Computed values

## indium monoarsenide [F-43m], in biaxial tension in (111), equal strains in the plane, free along its normal
HSE06 on r²SCAN geometries results
remark: not checked against measurements
estimated ideal biaxial strength σ_max at ε_peak(r2SCAN): 10.3 GPa

## tetragonal (P42/nmc) phase of ZrO2 with cation-site La on 6.25% of cation sites and anion-site Cl on 3.12% of anion sites, stress-free, one quasi-random Zr30La2O62Cl2 cell
r2SCAN meta-GGA results
remark: the same calculation in r2SCAN+rVV10 missed its lab check; the tetragonal cell is distorted, and is tetragonal only on average
E − E_Pca2_1: 16.0 meV per formula unit